Calculated properties

Within r²SCAN with HSE06 band edges, Ge replacing Sb in half-Heusler ScPtSb (in the growth limit that most favours this defect) is found to have a midgap formation energy of -0.38 eV.